DFT results

1. wurtzite zinc monoxide, Mn_{Zn} defect, charge +2, spin 3/2, about Cs symmetry, nucleus: Zn with 4 O at 1.94 to 2.13 Å, 3.28 Å from the atom with the most spin, mean of 3 alike: DD-PBE0 on HSE06 geometries (remark: the isotropic part lacks core polarization) isotropic ⁶⁷Zn hyperfine coupling a 1.97 MHz, axial ⁶⁷Zn hyperfine coupling b (A∥ = a + 2b) 0.20 MHz
2. monoclinic InGaZnO4 (indium gallium zinc oxide) (space group P2/m, monoclinic), P_{O} defect, Ga and Zn ordered in rows, charge +2, spin 1/2, on the O site with 2 Ga and 2 Zn at a mean 2.03 Å, about C1 symmetry, nucleus: Zn with 3 O at 1.83 to 1.99 Å and 1 P at 2.30 Å, 2.3 Å from the atom with the most spin: DD-PBE0 on HSE06 geometries (remark: this charge is never the stable one; the isotropic part lacks core polarization) isotropic ⁶⁷Zn hyperfine coupling a 22.6 MHz, axial ⁶⁷Zn hyperfine coupling b (A∥ = a + 2b) 12.3 MHz